Task: estimate the DFT-r2SCAN result for near-interface S_C in SiO<sub>2</sub>/4H-SiC (polar faces) (1.2 Å into the 4H-SiC from interface 1, the Si face, (0001), of 4H-SiC against SiO2, at a site bonded to 4 Si) (remark: one site in one model; the same calculation in HSE06 missed its lab check).
Answer: effective correlation energy U (charge +1) 0.07 eV